Calculated properties

Q: What does HISS give for an O vacancy with 2 Al in place of 2 Hf beside it near the interface of amorphous HfO2 on amorphous SiO2 (1.2 Å into the amorphous HfO2 from interface 1) (remark: one site in one model; the glass itself may hold the carrier; a nearby site is lower; a lower state of another sort isn't counted; includes a wider rearrangement of the stack; the same calculation in HSE06 missed its lab check)?
A: The transition level above valence band of amorphous HfO2 (0/-2) is 6.11 eV.

Q: What does optB88-vdW//rev-vdW-DF2 give for the reaction H2* + Cl* → HCl* + H* on Si-terminated C54-TiSi2(111) precovered with 10.3 Cl per nm² (1.36 nm² cell) (remark: not checked against measurements; the surface itself rearranges; the layer rearranges into a lower form than its reference; an adsorbed state may be short-lived; the layer has a lower arrangement that the search missed; may include a further rebuilding of the surface)?
A: The reaction energy (each species adsorbed separately) is 0.28 eV.

Q: What does HSE give for Cl_i in a-Ga-Zn-O (Ga:Zn = 1:2) (site average) (remark: a learned potential made the glass; not checked against measurements; a lower hop is often missed; one hop doesn't show how mobile it is)?
A: The lowest single-hop barrier (charge -1, Cl moves to another place) is 0.87 eV.

Task: estimate the HSE result for Ti at an interstitial site in diamond cubic silicon (charge 0, spin 1, about C3v symmetry, nucleus: Si with 4 Si at 2.33 to 2.41 Å and 1 Ti at 2.47 Å, 2.47 Å from the atom with the most spin, mean of 3 alike) (remark: the ground state is unsure).
Answer: net spin on the atom (in its Voronoi cell) 0.038 electrons, net s spin on the atom (in its PAW sphere) -0.003 electrons, net p spin on the atom (in its PAW sphere) -0.009 electrons and net d spin on the atom (in its PAW sphere) 0.013 electrons

Task: estimate the r²SCAN result for an O atom (bonded to 2 Ga; 3.20 Å from the defect) at an O vacancy holding two H (charge 0; as two H on metals; the missing O was bonded to 3 Ga; nearest metals Ga at 1.9 Å, Ga at 1.9 Å, Ga at 2.1 Å, Ga at 3.1 Å and Ga at 3.6 Å) in amorphous InGaO_x (In/Ga = 1/5) (remark: such values missed their lab check; a learned potential made the glass).
Answer: quadrupole coupling C_Q of ¹⁷O 5.75 MHz and field-gradient asymmetry η 0.35

Task: estimate the HISS result for an O vacancy near the interface of amorphous Al2O3 on amorphous SiO2 (3.2 Å into the amorphous Al2O3 from interface 2, at a site bonded to 3 Al) (remark: one site in one model; shallow levels aren't counted; a lower structure may be missing).
Answer: stable charge with the Fermi level at the VBM of amorphous Al2O3 2 e and stable charge with the Fermi level at the CBM of amorphous Al2O3 0.00 e

Task: estimate the r2SCAN ΔSCF on r2SCAN+rVV10 geometries result for an O atom (bonded to C; O-C 1.13 Å) of intact adsorbed Mo(CO)6 on pristine (010) facet of β-phase Ga₂O₃ (θ = 0.73 nm⁻²) (remark: its lab check passed, but had no case like this; the surface is metastable, as it has a lower form).
Answer: initial-state part of the O 1s shift (relative to the substrate's own line) 3.66 eV

Q: What does HSE06 on r2SCAN geometries give for a Zn atom (bonded to 5 O; 3.84 Å from the defect) at an O vacancy (charge 0; the missing O was bonded to 3 Ga; nearest metals Ga at 1.5 Å, Ga at 1.6 Å, Ga at 2.8 Å, Ga at 3.1 Å and Ga at 3.7 Å) in amorphous GaZnO_x (Ga/Zn = 5/1) (remark: such values missed their lab check; a learned potential made the glass)?
A: The quadrupole coupling C_Q of ⁶⁷Zn is -11.2 MHz.

Task: estimate the ωB97M-V//r2SCAN+rVV10 result for the reaction Zn(Me2amd)* + Cl* + H(Me2amd)(g) → Zn(Me2amd)2* + HCl(g) (Me2amd = N,N'-dimethylacetamidinate) at a top Zn atom (originally bonded to 4 Cl) on δ-ZnCl₂(100) surface (A = 1.82 nm² per surface cell) (remark: not checked against measurements; a state may be metastable).
Answer: reaction energy of the ligand's uptake 0.78 eV

Q: What does r2SCAN ΔSCF on r2SCAN+rVV10 geometries give for an N atom (bonded to N and O) of intact adsorbed N2O on clean AlN(101̄0) slab (θ = 1.08 nm⁻²) (remark: its lab check passed, but had no case like this)?
A: The initial-state part of the N 1s shift (relative to the substrate's own line) is 3.69 eV.

Q: What does optB88-vdW//rev-vdW-DF2 give for an additional CO on Ir(211) already covered with 9.1 CO/nm² (lateral cell area: 1.09 nm²) (remark: the same calculation in rev-vdW-DF2 missed its lab check on clean surfaces)?
A: The adsorption energy (negative if bound) is -1.59 eV and the change in adsorption energy from the clean surface (positive if weaker) is 0.80 eV.

Task: estimate the r2SCAN+rVV10 result for an unsupported 6-cation-layer HfO₂ (1̄11) slab cleaved from the monoclinic P21/c phase (2 H₂O per side, doping 2 La_Hf and 1 V_O per 44 Å² cell, dopants in the cation layer under the surface one) (remark: not checked against measurements; sensitive to the arrangement of H; the k-mesh can miss a band edge).
Answer: ionisation energy (face near the dopants) 6.13 eV, ionisation energy (far face) 6.46 eV, electron affinity (face near the dopants) 1.70 eV, electron affinity (far face) 2.03 eV and calculated band gap (counting any surface states) 4.43 eV

Q: What does dielectric-dependent range-separated hybrid r2SCAN give for P_W point defect in suspended monolayer 2H-WS₂ (remark: such values missed their lab check)?
A: The transition level above valence band (+1/0) is 0.53 eV, the transition level below conduction band (+1/0) is 2.39 eV, the transition level relative to the vacuum level (+1/0) is -5.90 eV, the transition level above valence band (0/-1) is 1.51 eV, the transition level below conduction band (0/-1) is 1.41 eV and the transition level relative to the vacuum level (0/-1) is -4.92 eV.

Task: estimate the r2SCAN ΔSCF on r2SCAN+rVV10 geometries result for an N atom (in C12H29N3Ta; bonded to 2 C and Ta; one of 2 alike) of the adsorbed product of the step O-H* + Ta(NtBu)(NEt2)3 → O-Ta(NtBu)(NEt2)2* + HNEt2 on OH-terminated amorphous HfO₂ (6.7 OH nm⁻²) (θ = 0.84 nm⁻²) (remark: its lab check passed, but had no case like this; one small patch, and a learned potential made the glass; the product may have lower forms).
Answer: core-level N 1s binding energy (from the vacuum level of the adsorbate-free surface, calibrated to one measured line) 401.78 eV

Q: What does PBEsol on r2SCAN geometries give for dissolved Ni in Os (osmium) in No. 194 (remark: the same calculation in r2SCAN missed its lab check on differences between solutes)?
A: The equilibrium activation energy of diffusion by vacancies, from its most stable site is 6.12 eV.

Task: estimate the r2SCAN with semicore states result for an In atom (bonded to 6 O at 2.05 to 2.25 Å) in amorphous form of In₂O₃ (sample 7, generated by quenching, no defect introduced) (remark: such values missed their lab check, which had only other elements; a learned potential made the glass).
Answer: quadrupole coupling C_Q of ¹¹⁵In 150 MHz

Q: What does r2SCAN on HSE06 geometries give for Sn replacing Ge paired with the Si vacancy in zinc-blende SiGe in No. 216 (an ordered alloy, charge +1, spin 1/2, about Cs symmetry, nucleus: Ge with 3 Si at 2.40 to 2.44 Å, 3.86 Å from the atom with the most spin, mean of 2 alike) (remark: sensitive to the k-mesh)?
A: The net spin on the atom (in its Voronoi cell) is 0.071 electrons.

Q: What does GGA-PBEsol give for the band of the twist of NH2 bonded to Hf and Si (one mode per cell) at the reacting site after the step N-H* + HfCl4 → N-HfCl3* + HCl on amorphous Si₃N₄ with 4.3 NH₂/nm² and 4.3 NH/nm² (A_cell = 1.2 nm²) (remark: such values missed their lab check in r2SCAN+rVV10; one small patch, and a learned potential made the glass; the product may have lower forms)?
A: The harmonic wavenumber is 893 cm-1.

Q: What does r2SCAN+rVV10 with HSE06 band edges give for Er on In's site in In3AlAs4 in P-43m (an ordered alloy, with the pure elements as reservoirs) (remark: the guest's 4f shell is frozen; not checked against measurements)?
A: The formation energy with Fermi level in mid gap is -1.16 eV and the most stable charge with Fermi level in mid gap is 0.00 e.

Q: What does rev-vdW-DF2 give for the surface reaction CH₃N(C)CH₂C(CH₃)O(ads) + O(ads) → CH₃N(C)CH₂C(CH₂)O(ads) + OH(ads) on Ni(111) (remark: this method missed its lab check; the barrier may be too low, as DFT didn't follow the whole path)?
A: The activation barrier from the separately adsorbed reactants is 0.68 eV.

Q: What does HISS give for N_O point defect close to the interface of amorphous HfO₂ on amorphous InGaZn₄O₇ (0.7 Å from interface 2 in a-HfO₂, coordinated by 3 Hf) (remark: one site in one model; a metastable level in HSE06; the defect moves or rebonds away from this site; includes a wider rearrangement of the stack; not converged with the cell's size; its depth differs with its charge; the same calculation in HSE06 missed its lab check)?
A: The transition level above valence band of amorphous InGaZn4O7 (+4/+3) is 3.34 eV.

Q: What does r²SCAN give for an O atom (bonded to 2 In and 2 Ga; to 2 Ga and 1 Zn without the defect; 2.22 Å from the defect) at an O vacancy with one H 3.3 Å away (charge -1; as H on metal; the missing O was bonded to 2 Ga and 1 Zn; the metals nearest to the vacant site are Ga at 1.6 Å, In at 2.0 Å, Ga at 2.2 Å, Zn at 3.3 Å and In at 3.7 Å) in amorphous phase of In-Ga-Zn-O with 10:1:1 cation stoichiometry (remark: not checked against measurements; a learned potential made the glass; it may ionize in a larger cell; metals trap two of the electrons, and in HSE06 such forms are almost never as stable as charge +1; includes a lasting rearrangement of the glass; without the cell's charged background, about 0.2 eV higher per unit of positive charge; with the core hole its sign may differ)?
A: The initial-state O 1s binding-energy shift (relative to its element's mean in the defect-free film) is -0.13 eV and the initial-state O 1s binding-energy shift (relative to the same atom without the defect) is -0.43 eV.

Task: estimate the HSE result for Ge_Ga point defect close to the interface of amorphous Al₂O₃ on amorphous InGa₃Zn₂O₈ (0.6 Å from interface 1 in a-InGa₃Zn₂O₈, coordinated by 4 O) (remark: one site in one model).
Answer: net spin moment (charge state +1) 0.00 μB, length of the Ge atom's shortest bond, to O (charge state +1) 1.745 Å and intrinsic atomic orbital (IAO) charge of the Ge atom (charge state +1) 1.59 e

Task: estimate the r²SCAN result for an O atom (bonded to 1 Ga and 3 Zn; 2.83 Å from the defect) at interstitial H (charge +1; as a hydroxyl; nearest metals Zn at 2.2 Å, Zn at 2.4 Å, Ga at 2.4 Å, In at 2.7 Å and Zn at 2.8 Å) in amorphous In-Ga-Zn oxide (In:Ga:Zn = 1:3:6) (remark: not checked against measurements; a learned potential made the glass; without the cell's charged background, about 0.2 eV higher per unit of positive charge; with the core hole its sign may differ).
Answer: initial-state O 1s binding-energy shift (relative to its element's mean in the defect-free film) 0.65 eV and initial-state O 1s binding-energy shift (relative to the same atom without the defect) 0.05 eV

Q: What does HSE give for O replacing As paired with H at an interstitial site in zinc-blende gallium(III) arsenide in No. 216 (charge +1, spin 1/2, about Cs symmetry, nucleus: Ga with 4 As at 2.45 to 2.46 Å, 3.95 Å from the atom with the most spin) (remark: this charge is never the stable one; the isotropic part lacks core polarization)?
A: The isotropic ⁶⁹Ga hyperfine coupling a is 88.6 MHz and the axial ⁶⁹Ga hyperfine coupling b (A∥ = a + 2b) is 5.59 MHz.

Task: estimate the RPBE//rev-vdW-DF2 result for (CH₃)₃CNH₂* decomposition to CH₃C(CH₂)(CH₃)NH₂* + H* over Mo(110) in the presence of coadsorbed ethylcyclopentadienyl (EtCp) at 2.3 nm⁻² (lateral cell area: 1.75 nm²) (remark: the clean surface's cell may differ in width).
Answer: energy of the transition state less that on the clean surface, both relative to the gas 1.23 eV

Task: estimate the RPBE//r2SCAN+rVV10 result for the reaction O-H* + SiHMe3 → O-SiMe3* + H2 (first ligand exchange) on hydroxylated α-Al₂O₃(0001) (15.3 bridging OH nm⁻²) (lateral cell size 1.37 nm²) (remark: r2SCAN+rVV10 missed its lab check on barriers).
Answer: activation barrier (from the adsorbed state) 2.33 eV, transition-state energy (relative to the separated reactants) 2.59 eV, reverse barrier (from the adsorbed products) 1.11 eV and overall barrier (largest rise from any state to a later one, desorption included) 2.59 eV

Q: What does r2SCAN on HSE06 geometries give for Al at a substitutional site paired with S at a substitutional site in germanium-I (at the measured lattice, charge 0, spin 1/2, about C3v symmetry, nucleus: Ge with 4 Ge at 2.45 Å, 6.1 Å from the atom with the most spin, mean of 6 alike) (remark: the cell is far too small for this state; sensitive to the k-mesh)?
A: The net spin on the atom (in its Voronoi cell) is 0.013 electrons.

Q: What does HSE give for interstitial O near the interface of orthorhombic Hf0.5Zr0.5O2(100) on amorphous SiO2 (1.2 Å into the amorphous SiO2 from interface 1, bonded to 1 O + 1 Si at charge +2, bonded to 1 Hf + 1 Si at charge -2) (remark: one site in one model; includes a wider rearrangement of the stack; the defect moves or rebonds away from this site; its depth differs with its charge; this method missed its lab check; includes rebonding)?
A: The mass-weighted displacement ΔQ between the charge states (+1/0) is 16.3 amu^½ Å.

Task: estimate the r2SCAN+rVV10//rev-vdW-DF2 result for the reaction Rh(hfac)(CO)2* + O* → Rh(CO)2* + CF3C(O)2CHC(CF3)O* on Rh(211) precovered with 5.6 O per nm² (1.78 nm² cell, hfac: hexafluoroacetylacetonate) (remark: the same calculation in rev-vdW-DF2 missed its lab check on clean surfaces' barriers; the layer rearranges into a higher form than its reference, and a lower one may exist; the barrier may be too low, as DFT didn't follow the whole path; DFT didn't follow the whole path; the slab's lower magnetic state isn't used).
Answer: activation barrier from the separately adsorbed reactants 1.13 eV

Q: What does GGA-PBEsol give for wz-ZnO with Ge and compensating vacancies on 2.08% and 2.08% of the cation lattice sites, respectively (σ = 0, Zn₄₆GeO₄₈ SQS (one configuration), homogeneous P reversal, wurtzite → h-BN-like → inverted wurtzite) (remark: the same calculation in r2SCAN+rVV10 missed its lab check; real films switch at far lower fields)?
A: The intrinsic coercive field from the path's steepest slope (forward) is 18.4 MV/cm and the intrinsic coercive field from the path's steepest slope (backward) is 17.6 MV/cm.

Q: What does HSE give for Tc on Si's site in 4H-SiC in P63mc (4H polytype, charge 0, spin 1/2, on the quasi-cubic site of Si, about C1 symmetry, nucleus: Si with 4 C at 1.88 to 1.90 Å, 3.04 Å from the atom with the most spin)?
A: The net spin on the atom (in its Voronoi cell) is 0.007 electrons, the net s spin on the atom (in its PAW sphere) is 0.002 electrons and the net p spin on the atom (in its PAW sphere) is 0.004 electrons.